Calculated properties

Formula	Symmetry	System	Method	Remark	Result
Al7BN8	Cm	Mo on Al's site, an ordered alloy, on the 4b site with 4 N neighbours at a mean 1.90 Å	r2SCAN meta-GGA	-	closest molybdenum–nitrogen distance, charge state -2 2.11 Å; off-center displacement of Mo (charge state -2) 0.31 Å
gas-phase dissociation In(OiPr) → In + OiPr	-	-	r2SCAN-D4//ωB97X-D3(BJ)	not checked against measurements	bond cleavage energy at 0 K 3.37 eV
prereaction complex for the ligand exchange IrCl(CO)3(g) + BH3(g) → IrH(CO)3(g) + BH2Cl(g)	-	in the singlet electronic state	ωB97X-D3(BJ)	-	boron–chlorine distance for the bond that the reaction forms 3.81 Å; boron-chlorine bond order from Mayer analysis for the bond that the reaction forms 0.00
gas-phase EI fragmentation TeI2 + e⁻ → [TeI]⁺ + I + 2e⁻	-	-	r2SCAN-D4//ωB97X-D3(BJ)	not checked against measurements	minimum energy thermochemically required for the reaction at 0 K 9.82 eV